First-principles data

r2SCAN+rVV10 predicts that double perovskite strontium aluminum niobate has a formation energy of -3.37 eV/atom. r2SCAN+rVV10 predicts that NaB2F7 (P1, no. 1) has a calculated band gap of 9.32 eV.